First-principles data

1. Al2Ca [Fd-3m], off-stoichiometric, +0.2 at.% Al: r2SCAN + transition-state theory with r2SCAN vibrations (remark: this method missed its lab check on diffusion in compounds; a lower path may exist) Arrhenius activation energy at 300 °C of the net-transport (not tracer) diffusivity of Ca 1.24 eV, log10 of the net-transport (not tracer) diffusivity of Ca in cm²/s at 100 °C -21.0, log10 of the net-transport (not tracer) diffusivity of Ca in cm²/s at 300 °C -15.1, log10 of the net-transport (not tracer) diffusivity of Ca in cm²/s at 400 °C -13.5, prefactor of the net-transport (not tracer) diffusivity of Ca 6e-05 cm²/s, activation volume of the net-transport (not tracer) diffusivity of Ca 1.34 atomic volumes
2. calcium disilicide [R-3m], off-stoichiometric, +0.2 at.% Ca: RPBE + transition-state theory with r2SCAN vibrations (remark: the same calculation in r2SCAN missed its lab check on diffusion in compounds; a lower path may exist) Arrhenius activation energy at 300 °C of the net-transport (not tracer) diffusivity of Ca (in the basal plane) 3.02 eV, log10 of the net-transport (not tracer) diffusivity of Ca in cm²/s at 100 °C (in the basal plane) -35.9, log10 of the net-transport (not tracer) diffusivity of Ca in cm²/s at 300 °C (in the basal plane) -23.5, log10 of the net-transport (not tracer) diffusivity of Ca in cm²/s at 400 °C (in the basal plane) -19.5
3. Al4Ca [I4/mmm], off-stoichiometric, +0.2 at.% Al: r2SCAN + transition-state theory with r2SCAN vibrations (remark: this method missed its lab check on diffusion in compounds; a lower path may exist) Arrhenius activation energy at 300 °C of the net-transport (not tracer) diffusivity of Ca (along c) 5.65 eV, log10 of the net-transport (not tracer) diffusivity of Ca in cm²/s at 100 °C (along c) -70.7, log10 of the net-transport (not tracer) diffusivity of Ca in cm²/s at 300 °C (along c) -44.5, log10 of the net-transport (not tracer) diffusivity of Ca in cm²/s at 400 °C (along c) -37.0, prefactor of the net-transport (not tracer) diffusivity of Ca (along c) 200000 cm²/s, activation volume of the net-transport (not tracer) diffusivity of Ca (along c) 1.58 atomic volumes